crystal & system & theory & rise of the N (at 53.1 fs) [Å] & rise of the N (at 69.18 fs) [Å] \\
\hline
bare TiN(100) & recoil ejection of N from the surface, kick 25° from the outward normal at a random open azimuth to the N atom, which has 5 N-Ti bonds to the surface and is outermost, 0.71 nm² cell at 0 K, one trajectory after a recoil of 11.89 eV & r2SCAN molecular dynamics & 3.51 & 4.05 \\